First-principles data

With DFT-r2SCAN, we obtain for Si at infinite dilution in ε-Co in P4132 a Co-site substitutional solution enthalpy of Si of -0.68 eV, an enthalpy of solution of Si substituting for Co at the solubility limit of 0.28 eV and a misfit volume of substitutional silicon on the cobalt sublattice of 0.0 Å3.